First-principles data

compound, space group, system, functional, result
La3Cu4P4O2, I4/mmm, "(101) surface, 3.9 Å film", N12, calculated energy gap 0.00 eV
In3Ga3P2Sb4, Cm, "Sn substituting for In (site 1 of 3), 1 in 9", HSE, substitution energy 0.53 eV
Y2FeC2, "C2/m, #12", "(001) facet, 11.3 Å slab", HSE, calculated energy gap 0.00 eV
K2PbSnAs2, "P3m1, #156", "(11-20) facet, 4.2 Å slab", TM, conduction band minimum below the vacuum level 2.51 eV